{"compound": "cubic RbCaF₃(100) on cubic SnF₃(100)", "method": "r2SCAN+rVV10 with HSE06 band edges", "barrier height for holes going from the film to the substrate [eV]": -3.20, "barrier height for electrons going from the substrate to the film [eV]": 1.55}
{"compound": "Al0.8125Ga0.1875As0.3125P0.6875/ZnS0.25Se0.75 on GaAs0.6875P0.3125(110)", "method": "HSE06 with spin–orbit coupling", "remark": "this method failed a lab check: barrier for electrons", "barrier height for electrons going from the first layer to the second layer [eV]": -0.0336}
{"compound": "tetragonal BaNb₇O₉(001) deposited on cubic BaZrO₃(100)", "method": "r2SCAN+rVV10", "remark": "this method failed a lab check: work of separation", "interfacial work of separation [J m-2]": 2.82}
{"compound": "spinel ZnRh₂O₄(110) deposited on tetragonal AlInAs₂(112) [zincblende (110)]", "method": "r2SCAN+rVV10", "interfacial work of separation [J m-2]": 2.84, "minimum interfacial distance [Å]": 1.83, "interface dipole Δ [eV]": -0.467}
{"compound": "monolayer In2Se3-oct stacked on monolayer MoSi₂N₄", "method": "HSE06 with r2SCAN's spin-orbit shift", "computed E_g(bottom layer) [eV]": 2.40, "computed E_g(top layer) [eV]": 1.50}
{"compound": "cubic Ar(100) deposited on stannite Ag₂ZnSnS₄(001)", "method": "r2SCAN+rVV10", "interfacial work of separation [J m-2]": 0.158, "minimum interfacial distance [Å]": 3.31, "interface dipole Δ [eV]": -0.257}
{"compound": "BaLa–a-HfO₂ interface", "method": "DFT (r2SCAN)", "remark": "a learned potential made the glass", "electrode work function (WF) after interface cleavage [eV]": 2.36}
{"compound": "rhombohedral NdAlO₃(101̄4) on rhombohedral LaAlO₃(101̄4), fit 2", "method": "r2SCAN+rVV10 with HSE06 band edges", "remark": "4f levels left out", "barrier height for holes going from the film to the substrate [eV]": -0.211, "barrier height for electrons going from the substrate to the film [eV]": 0.222}